Calculated properties

MnCoB2 in Pmn21, uniaxially strained by -2.4% along [001] by CHGNet 0.3.0 (machine-learned potential) -> volume per atom 8.0 Å³/atom